DFT results

When rutile TiO2 with 1 Si for Ti in 8 formula units ((110) film clamped to the lattice of RuO2, space group P1, the ideal rutile cell's axes a ≤ b, single domain at 0 K and fixed strain) is calculated with r²SCAN+rVV10 with PBEsol's Born charges and ε∞ (remark: this method missed its lab check; for one orientation of the dopants; seems to include a switch that may be irreversible; the cell is polar, so this may be a frozen ferroelectric's response; undoped rutile TiO2 comes out much too soft), the out-of-plane dielectric constant between fields of ±1 MV/cm is 124, the induced out-of-plane polarisation at a field of 1 MV/cm, in the stiffer sense is 7.52 μC cm⁻² and the stored energy density U (E = 1 MV/cm, out of plane, stiffer polarity) is 3.35 J/cm³.
When anatase TiO2 with 1 Hf for Ti in 8 formula units (stress-free, space group P-42m, the ideal anatase cell's axes a ≤ b, single domain at 0 K and fixed strain) is calculated with r²SCAN+rVV10 with PBEsol's Born charges and ε∞ (remark: this method missed its lab check), the large-signal permittivity along b over ±1 MV/cm is 67.7, the field-induced polarization along b at 1 MV/cm is 5.91 μC cm⁻² and the volumetric capacitive energy density at 1 MV cm⁻¹ along b is 2.86 J/cm³.
We ran PBEsol on rutile TiO2 ((110) film strained 25% of the way to the lattice of IrO2, space group Cmm2, the ideal rutile cell's axes a ≤ b, single domain at 0 K and fixed strain) (remark: the same calculation in r2SCAN+rVV10 missed its lab check; functionals disagree on whether it's polar; the cell is polar, so this may be a frozen ferroelectric's response; undoped rutile TiO2 comes out much too soft) and found that its out-of-plane dielectric constant between fields of ±1 MV/cm is 285, its through-thickness polarization induced by a 1 MV/cm field is 25.15 μC cm⁻² and its energy stored per unit volume at a through-thickness field of 1 MV/cm is 12.42 J/cm³.
We ran LDA on anatase TiO2 co-doped with 1 Sc and 1 Ta on Ti sites per 8 formula units (lowest in energy of the arrangements tried, relaxed to σij = 0, P-42m space group, ideal anatase frame with a ≤ b, one domain, fixed-strain response at 0 K) (remark: the same calculation in r2SCAN+rVV10 missed its lab check) and found that its large-signal permittivity along b over ±1 MV/cm is 62.6, its field-induced polarization along b at 1 MV/cm is 5.45 μC cm⁻² and its volumetric capacitive energy density at 1 MV cm⁻¹ along b is 2.66 J/cm³.
We ran PBEsol on perovskite-type SrTiO3 in which barium replaces 1 of the strontium atoms in 4 formula units ((111) film at -2% biaxial strain, space group Pm, pseudocubic axes a ≤ b ≤ c, single domain at 0 K and fixed strain) (remark: the same calculation in r2SCAN+rVV10 missed its lab check; functionals disagree on how polar it is; for one orientation of the dopants; seems to include a switch that may be irreversible; the cell is polar, so this may be a frozen ferroelectric's response; omits the quantum motion that keeps real SrTiO3 non-polar) and found that its out-of-plane dielectric constant between fields of ±1 MV/cm is 330, its induced out-of-plane polarisation at a field of 1 MV/cm, in the stiffer sense is 11.61 μC cm⁻² and its stored energy density U (E = 1 MV/cm, out of plane, stiffer polarity) is 4.91 J/cm³.
When rutile TiO2 ((110) film strained 50% of the way to the lattice of MoO2, space group Imma, the ideal rutile cell's axes a ≤ b, single domain at 0 K and fixed strain) is calculated with LDA (remark: the same calculation in r2SCAN+rVV10 missed its lab check; undoped rutile TiO2 comes out much too soft), the out-of-plane dielectric constant between fields of ±1 MV/cm is 86.9, the through-thickness polarization induced by a 1 MV/cm field is 7.61 μC cm⁻² and the energy stored per unit volume at a through-thickness field of 1 MV/cm is 3.73 J/cm³.
When a superlattice of alternating rutile TiO2 and SiO2 layers in the (101) orientation (1 and 1 cation planes in turn, stress-free, space group P21, the ideal rutile cell's axes, single domain at 0 K and fixed strain) is calculated with r²SCAN+rVV10 with PBEsol's Born charges and ε∞ (remark: this method missed its lab check; the cell is polar, so this may be a frozen ferroelectric's response; undoped rutile TiO2 comes out much too soft), the dielectric constant κ normal to the layers, averaged over the field range ±1 MV/cm is 49.0, the P(1 MV/cm) − P(0) normal to the layers is 4.25 μC cm⁻² and the stored energy density at an out-of-plane field of 1 MV/cm is 2.22 J/cm³.
When MgO in the rock-salt structure with Be occupying 4 of the 16 Mg sites in the cell (one quasi-random cell, (001) film clamped to the lattice of VN, space group P1, pseudocubic axes a ≤ b, single domain at 0 K and fixed strain) is calculated with LDA (remark: not checked against measurements; r2SCAN+rVV10 misses the rise in permittivity seen in real (Be,Mg)O films), the out-of-plane dielectric constant between fields of ±1 MV/cm is 11.7, the through-thickness polarization induced by a 1 MV/cm field is 0.94 μC cm⁻² and the energy stored per unit volume at a through-thickness field of 1 MV/cm is 0.47 J/cm³.
We ran PBEsol on (Al + Sb)-doped rutile TiO2 (16-f.u. cell, Ti sites substituted with 1 Al and 1 Sb) (lowest arrangement found, stress-free, space group Fmm2, the ideal rutile cell's axes a ≤ b, single domain at 0 K and fixed strain) (remark: the same calculation in r2SCAN+rVV10 missed its lab check; the cell is polar, so this may be a frozen ferroelectric's response; undoped rutile TiO2 comes out much too soft) and found that its dielectric constant along c between fields of ±1 MV/cm is 289, its induced polarization P_ind at E = 1 MV/cm (along c, stiffer polarity) is 23.66 μC cm⁻², its energy-storage density W at E = 1 MV/cm (E ∥ c, stiffer polarity) is 8.64 J/cm³, its field-induced polarisation along c at 1 MV/cm, softer sense is 27.37 μC cm⁻² and its electrostatic energy density stored under a field of 1 MV/cm applied in the softer sense of the c axis is 10.05 J/cm³.
We ran PBEsol on rutile TiO2 with 1 Gd for Ti and 1 F for O in 8 formula units (lowest arrangement found, stress-free, space group P1, the ideal rutile cell's axes a ≤ b, single domain at 0 K and fixed strain) (remark: the same calculation in r2SCAN+rVV10 missed its lab check; the cell is polar, so this may be a frozen ferroelectric's response; undoped rutile TiO2 comes out much too soft) and found that its dielectric constant along c between fields of ±1 MV/cm is 51.7, its induced polarization P_ind at E = 1 MV/cm (along c, stiffer polarity) is 4.38 μC cm⁻², its energy-storage density W at E = 1 MV/cm (E ∥ c, stiffer polarity) is 2.17 J/cm³, its field-induced polarisation along c at 1 MV/cm, softer sense is 4.60 μC cm⁻² and its electrostatic energy density stored under a field of 1 MV/cm applied in the softer sense of the c axis is 2.32 J/cm³.
When Ruddlesden-Popper Sr2TiO4 ((001) film clamped to the lattice of SrVO3, space group I4/mmm, the ideal Ruddlesden-Popper cell's axes a ≤ b, single domain at 0 K and fixed strain) is calculated with LDA (remark: the same calculation in r2SCAN+rVV10 missed its lab check), the out-of-plane dielectric constant between fields of ±1 MV/cm is 20.7, the through-thickness polarization induced by a 1 MV/cm field is 1.74 μC cm⁻² and the energy stored per unit volume at a through-thickness field of 1 MV/cm is 0.87 J/cm³.
We ran LDA on the perovskite compound SrTiO3 ((110) epilayer, biaxial strain -0.5%, SG C2/m, pseudocubic a ≤ b, single domain, T = 0 K, const. strain) (remark: the same calculation in r2SCAN+rVV10 missed its lab check; functionals disagree on whether it's polar; omits the quantum motion that keeps real SrTiO3 non-polar) and found that its out-of-plane dielectric constant between fields of ±1 MV/cm is 211, its through-thickness polarization induced by a 1 MV/cm field is 18.55 μC cm⁻² and its energy stored per unit volume at a through-thickness field of 1 MV/cm is 6.94 J/cm³.